Simulation summary

Formula, Symmetry, Theory, Result
PdSrRaF6, Aea2, r2SCAN meta-GGA, per-atom electron population of the occupied Pd(4d) states 8.4; occupied Pd 4d band centre relative to the VBM -1.16 eV; per-atom electron population of the occupied F(2p) states 5.7; occupied F 2p band centre relative to the VBM -3.75 eV
PdMnSrGe2, I-4m2, r2SCAN meta-GGA, dNN(Mn–Ge) 2.56 Å; dNN(Pd–Ge) 2.56 Å; dNN(Sr–Ge) 3.28 Å
Bi4CaO9, P2/c, r2SCAN+SOC, valence-band spin splitting Δv 0.00 meV; k-linear spin-splitting coefficient of the valence band 0.00 eV Å; spin-orbit-induced spin splitting in the conduction band 0.00 meV; conduction-band spin-splitting coefficient α 0.00 eV Å
Tc2ScU, P4/mmm, r2SCAN meta-GGA, per-atom electron population of the occupied Tc(4d) states 6.1; mean energy of the filled technetium 4d states measured from the Fermi level -2.25 eV
Pb2Rb3I2Br5, I4/mmm, r2SCAN shifted to the HSE06 gap+SOC, calculated absorption edge offset above Eg 0.00 eV; photon energy at which the direct absorption coefficient reaches 10 μm⁻¹ 2.76 eV; direct optical absorption coefficient α at λ = 589 nm 2.5 per μm; limiting efficiency of a 0.5-micrometre-thick solar cell based on the direct absorption spectrum 29.7 %
Ruddlesden–Popper SRO327, Ccce, HSE06 hybrid DFT, electron effective mass m* 3.80 m0
K3Mn(CO3)(PO4), P21/m, r2SCAN+U, maximum sphere-projected spin moment 4.18 μB
GdCsO2, P6_3/mmc, r2SCAN meta-GGA, per-atom electron population of the occupied Cs(5p) states 5.9; occupied Cs 5p band centre relative to the VBM -7.99 eV; per-atom electron population of the occupied Gd(5d) states 1.2; occupied Gd 5d band centre relative to the VBM -1.70 eV; per-atom electron population of the occupied Gd(4f) states 7.1; occupied Gd 4f band centre relative to the VBM -2.17 eV
InCu2Pd3, Cmmm, r2SCAN meta-GGA, dNN(Pd–Cu) 2.58 Å; dNN(Pd–In) 2.68 Å
IrSrSiN, P4/nmm, HSE06 hybrid DFT, calculated Eg^SOC 0.00 eV
Sn2AuPt, P-3m1, r2SCAN meta-GGA, per-atom electron population of the occupied Pt(5d) states 9.1; mean energy of the filled platinum 5d states measured from the Fermi level -3.80 eV; per-atom electron population of the occupied Au(5d) states 9.6; mean energy of the filled gold 5d states measured from the Fermi level -5.20 eV; per-atom electron population of the occupied Sn(5s) states 1.6; mean energy of the filled tin 5s states measured from the Fermi level -7.46 eV
Sn3Ni2Y, I4/mmm, r2SCAN meta-GGA, density of states at the Fermi energy 0.47 per eV per atom
RbBCl3, Pnnm, HSE06 hybrid DFT, calculated band-gap energy 6.2 eV
Ga2TlCsI8, P-3, r2SCAN+rVV10, E_f -0.8 eV/atom
CaCuP2, Cmcm, r2SCAN meta-GGA, per-atom electron population of the occupied Cu(3d) states 9.7; mean energy of the filled copper 3d states measured from the Fermi level -3.81 eV; per-atom electron population of the occupied P(3p) states 4.1; mean energy of the filled phosphorus 3p states measured from the Fermi level -3.81 eV
LiTeO2Cl, P21/m, r2SCAN+rVV10, energy above the convex hull 82 meV/atom; cohesive energy Ec 3.67 eV/atom; density 3.95 g/cc; heat of formation with spin-orbit effects included -1.430 eV/atom